First-principles data

| crystal | space group | system | method | result |
|---|---|---|---|---|
| NbTa2ZrB4 | Pmm2, no. 25 | - | HISS+SOC | DOS within ~0.2 eV of EF 0.182 states/eV per atom |
| ordered Ba0.5Sr0.25Ca0.25 | P4mm, no. 99 | - | r2SCAN+SOC | DOS within ~0.2 eV of EF 1.168 states/eV per atom; average vF 2.181 10⁵ m/s |
| NbPd2 | Immm | -3% biaxial strain in the (100) plane, other dimensions held | optB88-vdW | DOS within ~0.2 eV of EF 0.576 states/eV per atom; average vF 5.581 10⁵ m/s |
| ZnPt2Ru | P4/mmm, no. 123 | - | rMS-RPBEl | DOS within ~0.2 eV of EF 0.896 states/eV per atom; average vF 3.794 10⁵ m/s |